hexagonal La2O2S (P-3m1), +4.5% biaxial strain in the (0001) plane
functional: r²SCAN
computed direct gap Eg,dir: 3.750 eV

tetragonal ordered Ta0.8Nb0.2W (P4/mmm, no. 123)
functional: r2SCAN+rVV10
ΔHf: -0.09 eV per atom

trigonal W2RuPd2Si4 (tungsten ruthenium palladium silicide) (P3m1, no. 156), fixed W2RuNi2Si4 cell
functional: OFR2
N(E) within ~0.2 eV of EF: 0.412 states/eV per atom

monoclinic Cu2HgZrS2Te2 (C2, no. 5)
functional: HSE
computed VBM–CBM gap: 1.00 eV

tetragonal SrSnSe2 (strontium tin selenide) (P4/mmm, no. 123)
functional: r²SCAN
isotropic shear modulus μ (Hill approximation): 27.10 GPa
Young's modulus E in the Hill approximation: 68.62 GPa
ΔE relative to Cm: 13.13 meV/atom
Voigt-Reuss-Hill Poisson ratio ν_VRH: 0.266
polycrystalline longitudinal sound velocity: 4.049 km/s

orthorhombic MgGa2SnN4 (magnesium gallium tin nitride) (Pmm2, no. 25), -3.6% uniaxial deformation along [010], cell otherwise fixed
functional: r²SCAN
computed direct gap Eg,dir: 1.109 eV

monoclinic Y3ScAl4O12 (yttrium scandium aluminum oxide) (Pm, no. 6)
functional: HSE
unit-cell parameter a: 5.107 angstrom
lattice constant b: 7.327 angstrom
cell length c: 5.309 angstrom
calculated density: 5.112 g/cc
average nearest-neighbor distance ⟨dNN⟩: 1.957 angstrom
lattice parameter β (conventional cell): 90.30 degrees

rhombohedral ZnCN2 (R-3m, no. 166)
functional: rSCAN
conduction-band effective mass: 0.67 m_e

rhombohedral Cs6BiSbS6 (R3m, no. 160)
functional: GGA-PBEsol
K0: 12 GPa

tetragonal La2ScO2 (lanthanum scandium oxide) (I4/mmm, no. 139)
functional: MACE-MPA-0 (machine-learned potential)
remark: doubtful: it relaxed to a cell whose proportions differ from the given one's by over 8%
softest optical mode frequency at q = 0 (negative if unstable): 44.24 cm⁻¹

rhombohedral Ti2MnCoSb2 (titanium manganese cobalt antimonide) (R3m, no. 160)
functional: LDA
N(E) within ~0.2 eV of EF: 0.932 states/eV per atom
electron spin polarization in an energy window around EF: -71.11 %
largest on-site spin moment: 1.708 Bohr magnetons

orthorhombic Rb2SiSb2 (Ibam, no. 72), -0.5% equibiaxial strain in (010)
functional: r2SCAN+D3(BJ)-ATM
elastic strain energy: 0.300 meV/atom
average in-plane normal stress (+ tensile, − compressive): -0.254 GPa